Calculated properties

single-layer Ga₂S₃ with an α-In₂Se₃-type structure, at -4% biaxial strain, in a form with sixfold metals and the middle anion moved along a lattice vector, on the polar form's lattice
functional: r2SCAN
remark: not checked against measurements
relative energy with respect to the polar structure: 138.89 meV per 5-atom cell

single-layer In₂S₃ with an α-In₂Se₃-type structure, at +4% biaxial strain, in a form with sixfold metals and the middle anion centred (AbCaB), on the polar form's lattice
functional: PBEsol
remark: not checked against measurements
relative energy with respect to the polar structure: 181.54 meV per 5-atom cell

single-layer Ga₂Se₃ with an α-In₂Se₃-type structure, at -2% biaxial strain, in a form with sixfold metals and the middle anion centred (AbCaB), on the polar form's lattice
functional: PBEsol
remark: not checked against measurements; the gap closes away from the polar form, so it's sensitive to the k-mesh
relative energy with respect to the polar structure: 262.75 meV per 5-atom cell